With r²SCAN on r²SCAN+rVV10 geometries, we obtain for a Mo atom (bonded to 2 O and 2 Cl, and to 2 O of the surface) of intact adsorbed MoO2Cl2 on AlN(10-10) slab with each top Al terminated by a single OH and each top N by a single H (coverage 1.08 per nm²) (remark: the surface is metastable, as it has a lower form) a ground-state Bader charge of Mo of 2.57 e.
Calculations on In2O3 (Ia-3) with Sc on 1.56% of the In sites (4.8×10²⁰ cm⁻³) (periodic array of neutral dopants, site beside 6 O, at the undoped r2SCAN lattice, site symmetry 2, no spin-orbit coupling) with DFT-r2SCAN (remark: not checked against measurements; another form is close in energy, and other methods may prefer it) yield a dopant-induced VB edge shift (host-core reference) of -0.001 eV, a spectral weight retained by the valence band edge of 98 %, a proportion of the VBM wavefunction residing on Sc of 0.0 %, a ΔE_CBM (doped minus undoped, host cores aligned) of 0.047 eV, an unfolded weight at the conduction band edge E_c of 99 % and a Sc contribution to the conduction band minimum of 0.3 %.
With LAK on r²SCAN geometries, we obtain for an O atom (bonded to 3 In; 3.73 Å from the defect) at an O vacancy holding two H (charge +2; as one H on metal and a hydroxyl; the missing O was bonded to 3 In and 1 Ga; nearest metals Ga at 1.8 Å, In at 2.2 Å, In at 2.5 Å, In at 2.8 Å and In at 3.6 Å) in amorphous indium gallium zinc oxide with an atomic ratio of In:Ga:Zn = 10:1:1 (remark: such values missed their lab check; a learned potential made the glass; includes a lasting rearrangement of the glass) a ¹⁷O quadrupole coupling C_Q (eQV_zz/h) of 5.32 MHz.
Calculations on the reaction AsH3(g) → AsH2* + H* (dissociative adsorption; AsH2 goes to the In atom and H to the P atom) at two bonded surface atoms (bare In and bare P) on bare InP(111)A(2×2) slab (1.80 nm² cell) with transition-state theory on r²SCAN+rVV10 (remark: this method missed its lab check on barriers) yield a log₁₀ of the rate of crossing the barrier from the gas, per free site, in s⁻¹, at p = 1 Torr and T = 400 °C of -0.9, a log₁₀ of the rate of crossing the barrier from the gas, per free site, in s⁻¹, at p = 1 Torr and T = 550 °C of -0.2, a log₁₀ of the rate of crossing the barrier from the gas, per free site, in s⁻¹, at p = 1 Torr and T = 700 °C of 0.3, a log k (base 10, s⁻¹) referenced to the adsorbed state, T = 400 °C of 6.3, a log k (base 10, s⁻¹) referenced to the adsorbed state, T = 550 °C of 7.4 and a log k (base 10, s⁻¹) referenced to the adsorbed state, T = 700 °C of 8.2.
With transition-state theory on ωB97M-V//r²SCAN+rVV10, we obtain for the reaction O-H* + MgCp2 → O-Mg(C5H5)* + CpH (first ligand exchange) on 2×1-reconstructed Ge(100) with OH and H sharing each dimer and no alternation of the OH side along the row (1.28 nm² cell) (remark: r2SCAN+rVV10 missed its lab check on barriers; a higher saddle may lie on the way) a log k (base 10, s⁻¹) referenced to the adsorbed state, T = 100 °C of 3.1, a log k (base 10, s⁻¹) referenced to the adsorbed state, T = 200 °C of 4.7, a log k (base 10, s⁻¹) referenced to the adsorbed state, T = 300 °C of 5.8 and a log k (base 10, s⁻¹) referenced to the adsorbed state, T = 400 °C of 6.6.
Calculations on the {100}-microfaceted close-packed step (A step) on the (111) surface of Co (space group Fm-3m) (unreconstructed, one layer high, from the vicinal (557) surface with terraces 12.0 Å wide) with DFT-PBEsol (remark: the same calculation in r2SCAN+rVV10 missed its lab check) yield a step energy per repeat unit along the edge of 529 meV and an E_step per unit length of 216.0 meV/Å.
Calculations on a substitutional aluminum impurity at the magnesium site in MgZnO2 (space group Pmc2_1) (an ordered alloy) with DFT-HSE06 (remark: a further charge may be stable; this method missed its lab check) yield a highest stable defect charge state of 1 e and a minimum stable charge state of 0.00 e.
Calculations on a C atom (in a molecule with no bond to the surface; bonded to 2 H, C and P; one of 3 alike) of intact adsorbed PEt3 on (101) surface of α-cristobalite SiO2 with a single-silanol density of 4.9 nm⁻² (coverage 0.61 per nm²) with PBEsol ΔSCF on r²SCAN+rVV10 geometries (remark: not checked against measurements) yield a core-level C 1s binding-energy shift (relative to C bonded to 2 H, C and P in gaseous PEt3) of 0.13 eV.
With DFT-PBEsol, we obtain for the band of the twist of SiH2 bonded to Cl and Si (one mode per cell) at the reacting site after the step SiH2Cl2(g) → SiH2Cl* + Cl* (at two neighbouring top atoms (bare Si and bare Si)) on H/Si(111) (H-capped everywhere but the reacting site) (1.2 nm² cell) (remark: not checked against measurements; the product may have lower forms; rough, from few k-points) a total in-plane IR intensity per cell (both components added) of 16 km/mol.
With LAK on r²SCAN geometries, we obtain for the F-43m InSb host with beryllium incorporated at 1.56% of the indium lattice positions (2.3×10²⁰ cm⁻³) (periodic array of neutral dopants, at the undoped r2SCAN+rVV10 lattice, no spin-orbit coupling) (remark: not checked against measurements) a computed intrinsic band gap of the host material of 0.346 eV.
With ωB97X-D3(BJ), we obtain for gaseous NbH(CH3)Cp(CO)3 a dipole moment of 3.15 D.
With LAK ΔSCF on r²SCAN geometries, we obtain for the metal atom (of those within 4 Å) whose 1s level changes most at interstitial H (charge +1) in amorphous Ga-Zn oxide (Ga:Zn = 1:2) (remark: not checked against measurements; a learned potential made the glass; without the cell's charged background, about 0.2 eV higher per unit of positive charge; most sites include a lasting rearrangement of the glass) a Ga 2p binding energy minus its mean value in the defect-free film (averaged over 10 Ga sites) of 0.20 eV, a Ga 2p BE shift vs. the defect-free film's Ga mean (lowest of 10 Ga sites) of -0.11 eV and a highest Ga 2p core-level shift among 10 Ga sites, relative to the mean Ga 2p binding energy of the defect-free film of 0.49 eV.
Calculations on a substitutional strontium impurity at the hafnium site in ferroelectric orthorhombic HfO2 (net spin 0 μB at charge 0 and 1 μB at charge -1) with HISS (remark: a lower electronic state was found; one charge is never the lowest (negative U); such barriers missed their lab check, and real ones can be far lower) yield a hole capture barrier E_b (classical, CCD, initial charge state q = -1) of 0.24 eV.
With DFT-HSE06, we obtain for a substitutional cobalt impurity at the hafnium site in hafnon (HfSiO4) (charge -1, spin 2, about C2v symmetry, nucleus: Hf with 8 O at 2.10 to 2.28 Å, 3.49 Å from the atom with the most spin, mean of 2 alike) (remark: hardly checked against measurements for such a metal; the isotropic part lacks core polarization) an isotropic component of the ¹⁷⁷Hf hyperfine tensor of -1.31 MHz and an axial part (A∥ − A_iso)/2 of the ¹⁷⁷Hf hyperfine tensor of -0.09 MHz.
With a collision-limit estimate on PBE0-D3(BJ), we obtain for the gas-phase reaction AlBr3(py) → AlBr3 + pyridine (py: pyridine) (remark: not checked against measurements) an upper-limit estimate of log10(k_∞ / s⁻¹) at T = 200 °C of 0.2.
Calculations on a C atom (bonded to H and 2 C; one of 5 alike) of intact adsorbed aniline on pristine surface of amorphous Al2O3 (coverage 0.90 per nm²) with PBEsol ΔSCF on r²SCAN+rVV10 geometries (remark: one small patch, and a learned potential made the glass) yield a binding energy E_b of the carbon 1s level with respect to the vacuum level of the surface without adsorbates (calibrated to one measured line) of 290.84 eV.
With transition-state theory on HSE06-D3(BJ)//r²SCAN+rVV10, we obtain for the reaction NH3(g) → NH2* + H* (dissociative adsorption; NH2 goes to the Ge atom and H to the Sn atom) at the two atoms of one dimer (bare Ge and bare Sn) on clean Ge(001) 2×1 (2.56 nm² cell) (remark: r2SCAN+rVV10 missed its lab check on barriers) a log₁₀ of the rate of crossing the barrier from the gas, per free site, in s⁻¹, at p = 1 Torr and T = 300 °C of -3.0, a log₁₀ of the rate of crossing the barrier from the gas, per free site, in s⁻¹, at p = 1 Torr and T = 400 °C of -2.2, a log₁₀ of the rate of crossing the barrier from the gas, per free site, in s⁻¹, at p = 1 Torr and T = 500 °C of -1.6, a log k (base 10, s⁻¹) referenced to the adsorbed state, T = 300 °C of -2.3, a log k (base 10, s⁻¹) referenced to the adsorbed state, T = 400 °C of -0.1 and a log k (base 10, s⁻¹) referenced to the adsorbed state, T = 500 °C of 1.5.
Calculations on the NiSi(010) surface step SiH2Cl2(ad) → SiH2Cl(ad) + Cl(ad) (Ni/Si-terminated, cell edges b < a < c) with rev-vdW-DF2 (remark: the saddle is mainly another motion than the bond's breaking) yield a breaking Si-Cl bond distance at the TS of 3.12 Å, an imaginary frequency of the transition state (magnitude, rigid slab) of 21 cm^-1, a net Bader charge on the adsorbate in the activated complex of -0.83 e and a ZPE correction to the forward barrier of 0.01 eV.
Calculations on the band of the Mo-C stretch of CH3 bonded to In and Mo (one mode per cell) at the reacting site after the step InMe3 → InMe2* + Me* on bare Mo(110) (1.1 nm² cell) with rev-vdW-DF2 (remark: not checked against measurements; the product may have lower forms) yield a surface-normal component of the infrared intensity per cell of 4.6 km/mol.
Calculations on an N atom (in C6H16HfN2; bonded to 2 C and Hf, and to Zr of the surface) of the adsorbed product of the step O-H* + O-Hf(NEtMe)3* → (O)2Hf(NEtMe)2* + HNEtMe (earlier: Hf(NEtMe)4 binds at O-H and loses NEtMe as HNEtMe) on hydroxylated monoclinic ZrO2(001), with 7.5 bridging OH per nm² (coverage 0.93 per nm²) with PBEsol ΔSCF on r²SCAN+rVV10 geometries (remark: not checked against measurements; the product may have lower forms) yield a N 1s core-level shift relative to N bonded to 2 C and one Hf in gas-phase Hf(NEtMe)4 of -0.13 eV.
With DFT-HSE06, we obtain for Ge on Si's site next to interstitial H in beta-Si3N4 (space group P63/m) (net spin 1 μB at charge -2 and 0 μB at charge -3, in a metastable form at charge -3) (remark: it has rearranged away from the named sites; one charge is never the lowest (negative U); the pair isn't bound at some charges; such values missed their lab check) a relaxation energy in charge state -2, from the equilibrium geometry of charge state -3 of 1.12 eV, a Huang–Rhys S of the final charge state -2 after a vertical transition at the geometry of charge state -3 of 25, a ħΩ (charge -2, -2/-3 configuration coordinate) of 39 meV, a relaxation energy in charge state -3, from the equilibrium geometry of charge state -2 of 0.97 eV, a Huang–Rhys S of the final charge state -3 after a vertical transition at the geometry of charge state -2 of 19 and a ħΩ (charge -3, -2/-3 configuration coordinate) of 45 meV.
Calculations on a surface Al atom (bonded to 6 Al, and to Cl of the adsorbate; 0.3 Å above the adsorbate-free surface's top heavy atom) beside the adsorbed product of the step AlCl3 → AlCl2* + Cl* on bare Al(111) (coverage 0.91 per nm²) with r²SCAN+rVV10 (remark: the product may have lower forms) yield a minimum Al–Al bond length of 2.80 Å, a d_max(Al–Al) of 2.88 Å and an Al–Cl bond length to the adsorbate of 2.19 Å.
Calculations on Al on the Mo site at the coincidence interface between tetragonal MoSi2(110) and N-terminated TaN(0001) in the WC structure (one solute atom per 0.71 nm², matched at 4:9 surface cells, rotated by 0.1°, TaN strained by 2.8% and 2.5%) with DFT-PBEsol (remark: the same calculation in r2SCAN missed its lab check; an idealized interface, with no sites tried inside the TaN; a lower, rearranged form isn't counted; the fracture surfaces are metastable) yield a Rice-Wang change in work of separation per solute atom, solute on the MoSi2 fracture surface (negative if embrittling) of -0.44 eV.
With binary-encounter-Bethe (BEB) theory on G0W0 levels//ωB97X-D3(BJ), we obtain for gaseous SnH2Cl2 (name: dichlorodihydridotin) (remark: this method missed its lab check) a maximum total EI cross section of 11.5 Å².
Calculations on the reaction Y-O + HCl → Y-Cl + H-O of one molecule with one Y-O bond in a-Y2O3 (at one 2.23 Å bond picked as typical, with the attacked Y bonded to 6 O, and the leaving O to 4 Y at angles of 104°, 110° and 115° to the bond) with PBE0-D3(BJ) on r²SCAN+rVV10 geometries (remark: the same calculation in r2SCAN+rVV10 missed its lab check on reaction energies; a learned potential made the glass; other bonds change too; the search is unsure in glasses with a metal; the molecule falls apart with no barrier; the attacked bond doesn't fully break; counted from a lower form of the glass) yield an energy of reaction from the separated gas molecule and glass, negative when energetically favored of -0.79 eV.
With DFT-PBEsol, we obtain for polar orthorhombic (Pca21) HfO2 with Y on 6.25% of the cation sites and compensating vacancies on 1.56% of the O sites ((111) film at -1% biaxial strain, one quasi-random Hf30Y2O63 cell, uniform polarization reversal with the polar and spacer layers swapping roles) (remark: the same calculation in r2SCAN+rVV10 missed its lab check; real films switch at far lower fields) a homogeneous-switching coercive field from the path's steepest slope, forward of 14.0 MV/cm and an E_c (intrinsic, max. path slope, backward) of 10.7 MV/cm.
Calculations on an In atom (bonded to 6 O; 3.44 Å from the defect) at an O vacancy holding one H (charge -1; as H on metal; the missing O was bonded to 3 In and 1 Zn; nearest metals In at 1.6 Å, In at 2.0 Å, Zn at 2.1 Å, In at 2.7 Å and In at 3.4 Å) in amorphous indium gallium zinc oxide with an atomic ratio of In:Ga:Zn = 5:1:3 with DFT-r2SCAN (remark: not checked against measurements; a learned potential made the glass; it may ionize in a larger cell; metals trap two of the electrons, and in HSE06 such forms are almost never as stable as charge +1; without the cell's charged background, about 0.2 eV higher per unit of positive charge; with the core hole its sign may differ) yield an In 1s XPS binding energy shift (initial-state approximation) referenced to the mean of all In sites in the defect-free film of 0.01 eV and a change in the atom's initial-state In 1s binding energy on introducing the defect of -0.07 eV.
Calculations on a bilayer of H-MoSTe (Te-Mo-S from the bottom) on MoSe2 with its upper layer shifted 7/12 of the cell's long diagonal from AbA AbA stacking (sites lettered from the bottom, anions in capitals, strained to a common lattice, AbA BcB is at 1/3) with r²SCAN+rVV10 (remark: not checked against measurements) yield a stacking energy relative to AbA BcB of 2.37 meV per unit cell, an interlayer distance between facing atomic planes of 3.519 Å and a ΔV (top vacuum − bottom vacuum) of -1376.5 mV.
Calculations on the reaction Sn(THF)* + THF(g) → Sn(THF)2* at a top Sn atom (originally bonded to 6 F) on SnF4(001) (1.65 nm² cell) with rev-vdW-DF2//r²SCAN+rVV10 (remark: not checked against measurements; a state may be metastable) yield a ligand-uptake reaction energy of -0.22 eV.
Calculations on an O atom (bonded to 3 Ga; 2.32 Å from the defect) at interstitial H (charge -1; as H on metal; nearest metals Ga at 1.6 Å, Ga at 1.8 Å, Zn at 2.8 Å, Ga at 3.1 Å and In at 3.2 Å) in amorphous indium gallium zinc oxide with an atomic ratio of In:Ga:Zn = 1:4:1 with HSE06 on r²SCAN geometries (remark: such values missed their lab check; a learned potential made the glass; usually not the lowest form at this charge) yield a ¹⁷O quadrupole coupling C_Q (eQV_zz/h) of 6.09 MHz.
Calculations on (Si, Ce) co-doped monoclinic HfO2 (P21/c) with 3.12% Si and 3.12% Ce on the cation sites (stress-free, one quasi-random Hf30SiCeO64 cell) with r²SCAN+rVV10 (remark: not checked against measurements) yield a tr(ε_∞)/3 of 4.59.
With RPBE//rev-vdW-DF2, we obtain for Cl-precovered Ir(111) (7.8 Cl per nm²) with adsorbed CH2 (1.03 nm² cell) (remark: the same calculation in rev-vdW-DF2 missed its lab check on clean surfaces; the layer rearranges into a higher form than its reference, and a lower one may exist; the search may have missed a lower arrangement of the layer) a formation energy (reference species: CH4(g), H2(g)) of 2.04 eV.